Computed values

Q: What does SevenNet-0 (machine-learned potential) give for the IrCoAl2(1 1 0) surface [P4/mmm] (4.1 Å thick film)?
A: The surface formation energy is 2.04 J m⁻².